Formula, Symmetry, Functional, Mean interband ε″ (800–2500 nm)
Ga2 Pt1 Ru1, "P4/mmm, tetragonal", r²SCAN, 19
Rh3PdPt4, I4/mmm, r²SCAN, 72
Al2 Hf3 Zr1, "Fmm2, orthorhombic", r²SCAN, 29
CuGe2As3, Imm2, r²SCAN, 8.9
nickel monoaluminide, "Pmmn, orthorhombic", r²SCAN, 22
Sb3 Te1 Y4, "Pmmm, orthorhombic", r2SCAN+rVV10, 2.9
Ir3 Sc2 Si1, "P6₃/mmc, hexagonal", r²SCAN, 40
Ir2 La3 Pd1 Sn3, "P6̄2m, hexagonal", r²SCAN, 27
C1 Ni1 Ta3, "Cmcm, orthorhombic", r²SCAN, 36
Au15 Ca2 Sb2, "R3̄m, rhombohedral", r²SCAN, 48
Gd2 Pd1 Si3, "P6/mmm, hexagonal", r²SCAN, 17
As1 B1 Rh3 Sr1, "Cmcm, orthorhombic", r²SCAN, 26
Ca1 Pd8 Zn4, "I4/mmm, tetragonal", r²SCAN, 33
CaScGa2, P4/mmm, r²SCAN, 24
Ag6 Ca12 Mg1, "Im3̄, cubic", r²SCAN, 34
C1 Ga2 Mn2 Y1, "P4/mmm, tetragonal", r²SCAN, 29
Ga3 Ni2 Y1, "Cmcm, orthorhombic", r²SCAN, 30
Ga4 Y1 Zr2, "I4/mmm, tetragonal", r²SCAN, 28
Al1 Ba1 Si1 Zn2, "I4mm, tetragonal", r²SCAN, 22
NaNbB4, P6/mmm, r²SCAN, 15
Cu1 Rh1 Zn2, "P4/mmm, tetragonal", r²SCAN, 31
Fe1 Pd3 Pt2, "Cmmm, orthorhombic", r²SCAN, 59
Cu2 Hf3 Ti1, "P4mm, tetragonal", r²SCAN, 40
tin, "Fm3̄m, cubic", r²SCAN, 26
C3 Nb2 Sc1, "Pnma, orthorhombic", r²SCAN, 23
Au9 Pd3 Sr1, "C2/m, monoclinic", r²SCAN, 35
YTi2Ga2, I4/mmm, r²SCAN, 33
Au1 Co2 Nb2, "P4/mbm, tetragonal", r²SCAN, 37
Hf3Rh4Ag, R-3m, r²SCAN, 26
TiCoNiRh, Pmmm, r²SCAN, 26
Ir3 Ni1 Sb8, "P2/m, monoclinic", r²SCAN, 17
Au1 Ir1 Ti1, "Cmcm, orthorhombic", r²SCAN, 25